Crystal, Symmetry, Case, Method, Remark, Result
GeSiC, #109, -, DFT (PBEsol), -, average volume per atom 13.9 Å3/atom
NpAsTe, #129, "ε_[001] = +2%, uniaxial", r²SCAN+SOC, -, net magnetic moment μ 1.15 μB/atom
CsAsS3, #71, -, M06-SX, doubtful, electron effective mass m* 1.61 m₀
Mg3Pt3Zn2, #71, -, LAK, -, electronic DOS in a window of about ±0.2 eV centered on the Fermi energy 0.231 states/eV per atom